DFT results

zinc blende gallium phosphide (F-43m, no. 216), (110)-oriented surface, 9.6 Å film by LDA (VWN) (remark: doubtful: it includes the strain energy of another functional's geometry) → surface energy 1.00 J/m2 [expt.: surface energy 1.9 J/m² (zinc-blende, (110) face)]
trigonal TaTi3Se8 (P-3m1, no. 164) by PBE+D3(BJ) → lattice constant a 3.472 Å, lattice constant c 23.70 Å
monoclinic AgIn (Pm, no. 6), Cd(Ag) (next to 6 Ag and 6 In), 10% Cd by r2SCAN → lattice constant a 6.024 Å, lattice constant b 4.570 Å, lattice constant c 8.378 Å, mean distance from the doped site to its 12 nearest neighbours 3.125 Å, change in volume per atom 2.001 %
spinel MgRh2O4 by PBE (remark: doubtful) → mean electronic relative permittivity 7.091, long-wavelength refractive index (mean over directions) 2.663
hexagonal WTiSe2Te2 (P-6m2, no. 187), F(i)^{0}, 24-atom cell by r2SCAN+rVV10 → density of states within about 0.4 eV of the Fermi level 0.418 states/eV per atom
tetragonal HfGeSi2O8 (I-4m2, no. 119) by PBE → hole mass (harmonic mean over directions) 2.142 m_e, highest zone-centre vibration of the computed cell 1024 cm⁻¹
Al2NP (P3m1), neutral P-on-Al antisite (3-fold site), 36-atom cell, from the pure elements by LDA (remark: doubtful: it includes the strain energy of another functional's geometry) → formation energy 2.96 eV
tetragonal ordered BeTe0.5Se0.5 (P-4m2, no. 115) by r2SCAN → static dielectric constant 8.0